Compound, Case, Method, Remark, Result
"hydroxylated monoclinic HfO2(-111) at 2.3 terminal and 2.3 bridging OH per 100 Å², after adsorbing 1.5 HF per 100 Å²", "reaction HF(g) → HF(surface, split or whole), simulation cell with a 1.31 nm² cross-section parallel to the surface", HSE06//r2SCAN+rVV10, not checked against measurements, "coverage-averaged reaction energy, 0 → this coverage -1.67 eV; mean ΔE_rxn from 0.8 nm⁻² up to this coverage -1.53 eV"
F/Ir(111) with 7.9 F atoms nm⁻² adsorbed on the originally clean surface, "reaction F(g) → F(surface), simulation cell with a 0.76 nm² cross-section parallel to the surface", RPBE//r2SCAN+rVV10, r2SCAN+rVV10 missed its lab check, "coverage-averaged reaction energy, 0 → this coverage -3.07 eV"
"initially bare Mo(110), after adsorbing 14.3 H per nm²", "reaction 1/2 H2(g) → H(surface), 0.84 nm² cell", r2SCAN+rVV10, this method missed its lab check, "coverage-averaged reaction energy, 0 → this coverage -0.81 eV; mean ΔE_rxn from 10.7 nm⁻² up to this coverage -0.78 eV"
"I adsorbed on clean RuAl(110), coverage 4.0 nm⁻²", "reaction I(g) → I(surface), simulation cell with a 1.00 nm² cross-section parallel to the surface", RPBE//r2SCAN+rVV10, r2SCAN+rVV10 missed its lab check; r2SCAN+rVV10's magnetism here may be an artefact, "coverage-averaged reaction energy, 0 → this coverage -2.62 eV"
"initially bare AlN(10-10), after adsorbing 8.6 Cl per nm²", "reaction HCl(g) → Cl(surface) + 1/2 H2(g), 0.93 nm² cell", rev-vdW-DF2//r2SCAN+rVV10, "not checked against measurements; a rebuilt layer, which a real surface needn't reach", "coverage-averaged reaction energy, 0 → this coverage -0.66 eV"
H/W(110) with 14.2 H atoms nm⁻² adsorbed on the originally clean surface, "reaction 1/2 H2(g) → H(surface), simulation cell with a 0.85 nm² cross-section parallel to the surface", rev-vdW-DF2//r2SCAN+rVV10, r2SCAN+rVV10 missed its lab check, "coverage-averaged reaction energy, 0 → this coverage -0.71 eV; mean ΔE_rxn from 10.6 nm⁻² up to this coverage -0.66 eV"
"initially bare diamond(100), with symmetric dimers (2×1), after adsorbing 1.0 O per nm²", "reaction O(g) → O(surface), 1.01 nm² cell", HSE06//r2SCAN+rVV10, r2SCAN+rVV10 missed its lab check on metals; r2SCAN+rVV10's magnetism here may be an artefact, "coverage-averaged reaction energy, 0 → this coverage -5.00 eV"
"Cl adsorbed on clean InP(110), coverage 2.7 nm⁻²", "reaction HCl(g) → Cl(surface) + 1/2 H2(g), simulation cell with a 1.47 nm² cross-section parallel to the surface", RPBE//r2SCAN+rVV10, "r2SCAN+rVV10 missed its lab check on metals; a rebuilt layer, which a real surface needn't reach", "coverage-averaged reaction energy, 0 → this coverage -0.54 eV"
"MgO(100), bare before modification, with each of 5.7 O per nm² replaced by 2 Cl", "reaction O(surface) + Cl2(g) → 2 Cl(surface) + 1/2 O2(g), simulation cell with a 1.41 nm² cross-section parallel to the surface", rev-vdW-DF2//r2SCAN+rVV10, "not checked against measurements; a rebuilt layer, which a real surface needn't reach", "coverage-averaged reaction energy, 0 → this coverage -0.24 eV"
"fluorinated bixbyite In2O3(111), with 3.4 bridging F per nm², after replacing 1.7 O per nm² by 2 F each", "reaction O(surface) + F2(g) → 2 F(surface) + 1/2 O2(g), simulation cell with a 1.78 nm² cross-section parallel to the surface", rev-vdW-DF2//r2SCAN+rVV10, not checked against measurements, "coverage-averaged reaction energy, 0 → this coverage -4.19 eV"
initially clean Si(100)-p(2×2) with buckled dimers after adsorption of 5.1 F atoms per nm², "reaction 1/2 F2(g) → F(surface), simulation cell with a 1.18 nm² cross-section parallel to the surface", HSE06//r2SCAN+rVV10, r2SCAN+rVV10 missed its lab check on metals, "coverage-averaged reaction energy, 0 → this coverage -4.78 eV; mean ΔE_rxn from 3.4 nm⁻² up to this coverage -4.78 eV"
"(0001) surface of β-Si3N4 bearing 6.0 NH2 and 6.0 NH per nm², after 2.0 NH2 per nm² were replaced by Br", "reaction NH2(surface) + 1/2 Br2(g) → Br(surface) + 1/2 N2(g) + H2(g), simulation cell with a 1.50 nm² cross-section parallel to the surface", RPBE//r2SCAN+rVV10, not checked against measurements, "coverage-averaged reaction energy, 0 → this coverage -0.09 eV"
initially clean Ge(100)-p(2×2) with buckled dimers after adsorption of 3.1 Br atoms per nm², "reaction HBr(g) → Br(surface) + 1/2 H2(g), simulation cell with a 1.28 nm² cross-section parallel to the surface", rev-vdW-DF2//r2SCAN+rVV10, r2SCAN+rVV10 missed its lab check on metals, "coverage-averaged reaction energy, 0 → this coverage -1.32 eV"
"initially bare TiN(100), after replacing 2.8 N per nm² by O", "reaction N(surface) + 1/2 O2(g) → O(surface) + 1/2 N2(g), 0.71 nm² cell", rev-vdW-DF2//r2SCAN+rVV10, not checked against measurements, "coverage-averaged reaction energy, 0 → this coverage -2.09 eV"
"initially bare Al(110), after adsorbing 1.1 S per nm²", "reaction 1/2 S2(g) → S(surface), 0.90 nm² cell", r2SCAN+rVV10, this method missed its lab check, "coverage-averaged reaction energy, 0 → this coverage -2.63 eV"
"HCl-treated ZnO(10-10) (wurtzite, bare before treatment, 4.5 molecules adsorbed per nm²)", "reaction HCl(g) → HCl(surface, split or whole), simulation cell with a 1.34 nm² cross-section parallel to the surface", RPBE//r2SCAN+rVV10, not checked against measurements, "coverage-averaged reaction energy, 0 → this coverage -1.66 eV; mean ΔE_rxn from 3.0 nm⁻² up to this coverage -1.53 eV"
pristine m-ZrO2(-111) after substitution of S for 5.3 O/nm², "reaction O(surface) + 1/2 S2(g) → S(surface) + 1/2 O2(g), simulation cell with a 1.33 nm² cross-section parallel to the surface", HSE06//r2SCAN+rVV10, not checked against measurements, "coverage-averaged reaction energy, 0 → this coverage 1.74 eV"
hydroxylated β-Ga2O3(010) (initially 5.8 terminal and 5.8 bridging OH/nm²) with 0.7 OH/nm² replaced by Cl, "reaction OH(surface) + HCl(g) → Cl(surface) + H2O(g), simulation cell with a 1.37 nm² cross-section parallel to the surface", rev-vdW-DF2//r2SCAN+rVV10, not checked against measurements, "coverage-averaged reaction energy, 0 → this coverage -0.56 eV"
S/Cu(110) with 2.8 S atoms nm⁻² adsorbed on the originally clean surface, "reaction 1/2 S2(g) → S(surface), simulation cell with a 0.72 nm² cross-section parallel to the surface", rev-vdW-DF2//r2SCAN+rVV10, r2SCAN+rVV10 missed its lab check, "coverage-averaged reaction energy, 0 → this coverage -2.45 eV; mean ΔE_rxn from 1.4 nm⁻² up to this coverage -2.46 eV"
"initially bare GaAs(110), after adsorbing 4.4 Cl per nm²", "reaction Cl(g) → Cl(surface), 1.35 nm² cell", rev-vdW-DF2//r2SCAN+rVV10, "r2SCAN+rVV10 missed its lab check on metals; a rebuilt layer, which a real surface needn't reach", "coverage-averaged reaction energy, 0 → this coverage -3.17 eV"
"hydroxylated anatase TiO2(001), with 4.7 terminal OH per nm², after replacing 3.1 OH per nm² by Br", "reaction OH(surface) + HBr(g) → Br(surface) + H2O(g), simulation cell with a 1.28 nm² cross-section parallel to the surface", r2SCAN+rVV10, not checked against measurements, "coverage-averaged reaction energy, 0 → this coverage -0.11 eV; mean ΔE_rxn from 1.6 nm⁻² up to this coverage -0.09 eV"
"initially bare Si0.5Ge0.5(100), with buckled dimers (p(2×2)), after adsorbing 16.3 F per nm²", "reaction HF(g) → F(surface) + 1/2 H2(g), simulation cell with a 1.23 nm² cross-section parallel to the surface", HSE06//r2SCAN+rVV10, "r2SCAN+rVV10 missed its lab check on metals; a rebuilt layer, which a real surface needn't reach; one random arrangement of the alloy", "coverage-averaged reaction energy, 0 → this coverage -1.33 eV"
"initially bare amorphous Al2O3, after replacing 5.4 O per nm² by 2 Cl each", "reaction O(surface) + Cl2(g) → 2 Cl(surface) + 1/2 O2(g), 1.11 nm² cell", RPBE//r2SCAN+rVV10, "not checked against measurements; a rebuilt layer, which a real surface needn't reach; one patch of a glass that a learned potential made", "coverage-averaged reaction energy, 0 → this coverage 0.08 eV"
"initially bare Ni(100), after adsorbing 8.3 N per nm²", "reaction N(g) → N(surface), 0.96 nm² cell", rev-vdW-DF2//r2SCAN+rVV10, r2SCAN+rVV10 missed its lab check; its electronic state is in doubt, "coverage-averaged reaction energy, 0 → this coverage -6.06 eV"